DFT results

Crystal, Symmetry, Functional, Result, experiment
MoBr2F2, Cmce, r2SCAN+rVV10, net spin moment 0.00 μB per atom, -
ruthenium phosphide (RuP4), No. 92, r2SCAN+rVV10, E_form -0.52 eV per atom, -
Ni4CrCl10, P-1, a test of r2SCAN+U+rVV10's magnetic order (no splitting calculated), mean AM spin splitting at the HSE06 level 0.000 eV, -
Fe2O3, Cm, r2SCAN, computed smallest valence-to-conduction band separation at the same k-point 0.98 eV, "Fe2O3 (corundum, R-3c): smallest direct gap = 2.58 eV (photoelectrochemical spectral response)"
Cu3MnSe2S2, No. 35, r2SCAN, E_form -0.41 eV per atom, -
Ti2NbRu, P4/nmm, PBEsol, E_form -0.35 eV per atom, -
GeP, No. 107, r2SCAN+D4, E_form 0.09 eV per atom, "GeP (C2/m): formation enthalpy = -21 kJ/mol, or -0.109 eV/atom (298.15 K)"
niobium carbide (Nb7C8), No. 225, r2SCAN, cell volume per atom 11.8 Å³/atom, -
Ba2PdMoO6, Fm-3m, PBE, calculated density 6.67 g/cc; cohesion energy 5.31 eV per atom, -
intermetallic Nb5Rh3, No. 115, PBE, net spin moment 0.00 μB per atom, -
Cr2BF9, No. 213, r2SCAN+U+rVV10, computed smallest valence-to-conduction band separation at the same k-point 3.59 eV, -
KTaN2, Pna21, r2SCAN+rVV10, E_form -1.14 eV per atom, -
cubic double perovskite Sr2CrTaO6, -, r2SCAN+U, calculated density 6.81 g/cc; energy relative to the most stable decomposition products -61 meV atom⁻¹, -
gadolinium platinum sulfide (Gd2Pt5S8), No. 115, r2SCAN, calculated density 8.79 g/cc; energy relative to the most stable decomposition products 55 meV atom⁻¹; cohesion energy 5.10 eV per atom, -
AgMnBr4, Fdd2, r2SCAN+U, calculated density 4.76 g/cc; energy relative to the most stable decomposition products 46 meV atom⁻¹; electronic density of states at the Fermi level N(EF) 0.24 per eV per atom, -
rubidium lead tantalum oxide (Rb2PbTa2O7), No. 42, r2SCAN, cell volume per atom 15.2 Å³/atom, -